Calculated properties

| compound | symmetry | system | theory | remark | quadrupolar coupling constant of ⁹¹Zr [MHz] | atomic spin population (Voronoi partitioning) [electrons] |
|---|---|---|---|---|---|---|
| monoclinic ZrO$_2$ | P2$_1$/c | Ca$_{\mathrm{Zr}}$ defect, charge -1, spin 1/2, about C1 symmetry, nucleus: Zr with 7 O at 2.03 to 2.31 Å, 4.55 Å from the atom with the most spin | DD-PBE0 on HSE06 geometries | this charge is never the stable one | -24.6 | 0.000 |